First-principles data

Compound & Case & Theory & Remark & C_Q(¹⁷O) [MHz] & EFG asymmetry parameter η \\
\hline
amorphous In-Ga-Zn-O (In:Ga:Zn = 4:1:1) & O atom (bonded to 3 In and 1 Ga; 3.10 Å from the defect) at an O vacancy holding one H (charge +1; as H on metal; the missing O was bonded to 3 In and 1 Zn; nearest metals In at 2.2 Å, In at 2.3 Å, Zn at 2.5 Å, In at 2.6 Å and Ga at 3.3 Å) & r2SCAN & such values missed their lab check; a learned potential made the glass & 3.13 & 0.32 \\
amorphous In-Ga-Zn-O (In:Ga:Zn = 2:3:1) & O atom (bonded to 1 In and 2 Ga; 2.45 Å from the defect) at an O vacancy with one H 3.9 Å away (charge -1; as H on metal; the missing O was bonded to 1 In, 2 Ga and 1 Zn; the metals nearest to the vacant site are Zn at 1.5 Å, Ga at 1.8 Å, Ga at 2.1 Å, Zn at 2.6 Å and In at 3.6 Å) & r2SCAN & such values missed their lab check; a learned potential made the glass; metals trap two of the electrons, and in HSE06 such forms are almost never as stable as charge +1 & 6.40 & 0.40 \\